Calculated properties

At the r2SCAN+D3(BJ) level, the (10-10) surface of Sr2MgS3 in P-3m1 (7.0 Å film) shows an EA of 2.33 eV.

At the HSE06 hybrid DFT level, the (11-20) surface of MgCd2ZnSe4 (magnesium cadmium zinc selenide) in P3m1, #156 (6.3 Å thin film) shows an EA of 3.53 eV.